Computed values

We ran r2SCAN+rVV10 on an ordered InTe₀.₇₅Se₀.₂₅(0 1 0) slab (space group P2/c) (In₂Te₂-terminated, with In₂TeSe beneath) and found that its electron work function is 4.31 eV.

When a LuNi₄Cd(1 1 1) slab (space group F4̄3m) (terminated by 3 Ni, with Lu beneath) is calculated with r2SCAN, the electron work function is 4.82 eV.